First-principles data

formula; symmetry; theory; result
Sr2Rh3PdGa4; P-4m2, no. 115; r²SCAN; "4d orbital population per Rh atom (occupied states) 8.6; occupied Rh 4d band center relative to the Fermi level -2.35 eV; 4d orbital population per Pd atom (occupied states) 9.3; occupied Pd 4d band center relative to the Fermi level -3.52 eV; 4s orbital population per Ga atom (occupied states) 1.3; occupied Ga 4s band center relative to the Fermi level -6.69 eV"
HoPt3; Pm-3m; r²SCAN; "5d orbital population per Ho atom (occupied states) 2.3; occupied Ho 5d band center relative to the Fermi level -3.44 eV; 5d orbital population per Pt atom (occupied states) 9.0; occupied Pt 5d band center relative to the Fermi level -3.06 eV"
ZrNb2Mo; P4/mmm, no. 123; r²SCAN; "4d orbital population per Zr atom (occupied states) 3.1; occupied Zr 4d band center relative to the Fermi level -1.48 eV; 4d orbital population per Nb atom (occupied states) 4.2; occupied Nb 4d band center relative to the Fermi level -1.83 eV; 4d orbital population per Mo atom (occupied states) 5.3; occupied Mo 4d band center relative to the Fermi level -2.03 eV"
AgCd2GaS4; Pmn21; r²SCAN; "4p orbital population per Ga atom (occupied states) 1.7; 3p orbital population per S atom (occupied states) 5.0; centroid of the occupied S 3p PDOS (E_VBM = 0) -2.52 eV"
MgPdAl; Pnma, no. 62; r²SCAN; "4d orbital population per Pd atom (occupied states) 9.5; occupied Pd 4d band center relative to the Fermi level -3.81 eV; 3p orbital population per Al atom (occupied states) 2.6; occupied Al 3p band center relative to the Fermi level -3.22 eV"
C6H8N2O3S; P21/c, no. 14; r2SCAN+rVV10; "2p orbital population per N atom (occupied states) 4.0; centroid of the occupied N 2p PDOS (E_VBM = 0) -6.99 eV; 3p orbital population per S atom (occupied states) 1.5; centroid of the occupied S 3p PDOS (E_VBM = 0) -7.34 eV"
CaPdAuSn; F-43m, no. 216; r²SCAN; "4d orbital population per Pd atom (occupied states) 9.6; occupied Pd 4d band center relative to the Fermi level -2.69 eV; 5d orbital population per Au atom (occupied states) 9.7; occupied Au 5d band center relative to the Fermi level -4.89 eV; 5s orbital population per Sn atom (occupied states) 1.6; occupied Sn 5s band center relative to the Fermi level -7.51 eV"
AgIn2S4; Fd-3m, no. 227; r²SCAN; "4d orbital population per Ag atom (occupied states) 9.7; occupied Ag 4d band center relative to the Fermi level -3.26 eV; 5s orbital population per In atom (occupied states) 0.9; occupied In 5s band center relative to the Fermi level -5.83 eV; 5p orbital population per In atom (occupied states) 1.6; 3p orbital population per S atom (occupied states) 4.7"
ordered UGa1.5Al0.5; P63/mmc, no. 194; r²SCAN; "6d orbital population per U atom (occupied states) 2.7; occupied U 6d band center relative to the Fermi level -2.86 eV; 5f orbital population per U atom (occupied states) 3.0; occupied U 5f band center relative to the Fermi level -0.80 eV; 4s orbital population per Ga atom (occupied states) 0.9; occupied Ga 4s band center relative to the Fermi level -6.76 eV"
Ba2PmPaS6; P21/c; r2SCAN+rVV10; "5p orbital population per Ba atom (occupied states) 6.0; centroid of the occupied Ba 5p PDOS (E_VBM = 0) -11.69 eV; 5d orbital population per Pm atom (occupied states) 1.9; 6d orbital population per Pa atom (occupied states) 2.8; 5f orbital population per Pa atom (occupied states) 1.7; centroid of the occupied Pa 5f PDOS (E_VBM = 0) -0.91 eV"
LaNbGe; P4/nmm; r²SCAN; "5d orbital population per La atom (occupied states) 2.2; occupied La 5d band center relative to the Fermi level -1.67 eV; 4f orbital population per La atom (occupied states) 0.1; occupied La 4f band center relative to the Fermi level -1.21 eV; 4d orbital population per Nb atom (occupied states) 4.2; occupied Nb 4d band center relative to the Fermi level -1.66 eV"
Gd2W2O9; P21/c; r²SCAN; "5d orbital population per Gd atom (occupied states) 1.1; centroid of the occupied Gd 5d PDOS (E_VBM = 0) -3.05 eV; 4f orbital population per Gd atom (occupied states) 7.1; centroid of the occupied Gd 4f PDOS (E_VBM = 0) -2.56 eV; 5d orbital population per W atom (occupied states) 3.0; centroid of the occupied W 5d PDOS (E_VBM = 0) -4.26 eV"
Sc6FeIn2; P-62m, no. 189; r²SCAN; "3d orbital population per Sc atom (occupied states) 1.8; occupied Sc 3d band center relative to the Fermi level -1.23 eV; 3d orbital population per Fe atom (occupied states) 6.8; occupied Fe 3d band center relative to the Fermi level -2.21 eV; 5s orbital population per In atom (occupied states) 1.3; occupied In 5s band center relative to the Fermi level -5.71 eV"
Nb2RhCu; P4/mmm, no. 123; r²SCAN; "4d orbital population per Nb atom (occupied states) 4.3; occupied Nb 4d band center relative to the Fermi level -2.37 eV; 4d orbital population per Rh atom (occupied states) 8.3; occupied Rh 4d band center relative to the Fermi level -3.07 eV; 3d orbital population per Cu atom (occupied states) 9.6; occupied Cu 3d band center relative to the Fermi level -3.38 eV"
La6CoGa2; P-62m, no. 189; r²SCAN; "4s orbital population per Ga atom (occupied states) 1.2; occupied Ga 4s band center relative to the Fermi level -5.76 eV; 4p orbital population per Ga atom (occupied states) 2.0; occupied Ga 4p band center relative to the Fermi level -1.23 eV"
Li4MgN3H3; Imm2, no. 44; r²SCAN; "2p orbital population per N atom (occupied states) 4.8; centroid of the occupied N 2p PDOS (E_VBM = 0) -2.12 eV; 1s orbital population per H atom (occupied states) 0.3; centroid of the occupied H 1s PDOS (E_VBM = 0) -4.83 eV"
Sc6AgIn5; Cmmm, no. 65; r²SCAN; "5p orbital population per In atom (occupied states) 2.5; occupied In 5p band center relative to the Fermi level -2.43 eV"
C13H5ClO9Ru3; P-1, no. 2; r2SCAN+rVV10; "2p orbital population per O atom (occupied states) 4.4; centroid of the occupied O 2p PDOS (E_VBM = 0) -6.46 eV; 3p orbital population per Cl atom (occupied states) 5.4; centroid of the occupied Cl 3p PDOS (E_VBM = 0) -2.84 eV"
Sm3ReO8; P21/c, no. 14; r²SCAN; "5d orbital population per Sm atom (occupied states) 1.2; centroid of the occupied Sm 5d PDOS (E_VBM = 0) -2.34 eV; 5d orbital population per Re atom (occupied states) 3.8; centroid of the occupied Re 5d PDOS (E_VBM = 0) -5.28 eV; 2p orbital population per O atom (occupied states) 4.8; centroid of the occupied O 2p PDOS (E_VBM = 0) -2.10 eV"
AgSbF7; Pnma, no. 62; r²SCAN; "2p orbital population per F atom (occupied states) 5.6; centroid of the occupied F 2p PDOS (E_VBM = 0) -2.80 eV"
LaOs2Al2B; P4/mmm, no. 123; r²SCAN; "3p orbital population per Al atom (occupied states) 2.1; occupied Al 3p band center relative to the Fermi level -3.23 eV; 2p orbital population per B atom (occupied states) 2.4; occupied B 2p band center relative to the Fermi level -4.26 eV"
CrMn2InN; P4/mmm, no. 123; r²SCAN; "5p orbital population per In atom (occupied states) 2.7; occupied In 5p band center relative to the Fermi level -3.31 eV; 2p orbital population per N atom (occupied states) 4.3; occupied N 2p band center relative to the Fermi level -5.92 eV"
Ba4Au2Bi5; P2/m; r2SCAN+rVV10; "6p orbital population per Bi atom (occupied states) 4.0; occupied Bi 6p band center relative to the Fermi level -2.15 eV"
Pd9PtCu2; P4/mmm; r²SCAN; "4d orbital population per Pd atom (occupied states) 9.3; occupied Pd 4d band center relative to the Fermi level -2.65 eV; 5d orbital population per Pt atom (occupied states) 9.0; occupied Pt 5d band center relative to the Fermi level -2.90 eV; 3d orbital population per Cu atom (occupied states) 9.8; occupied Cu 3d band center relative to the Fermi level -2.01 eV"